Calculations on GaInN2 in P3m1 with DFT-LDA yield a formation energy per atom of -0.39 eV per atom. Calculations on Cd4SrBaSb4 in P2/m with GGA-PBE yield a formation energy per atom of -0.54 eV per atom. Calculations on VTiI6 in P-31m with DFT-LDA (remark: doubtful: it includes the strain energy of another functional's geometry) yield a formation energy per atom of -1.01 eV per atom. Calculations on InY2As3 in P-6m2 with GGA-PBEsol yield a formation energy per atom of -0.90 eV per atom.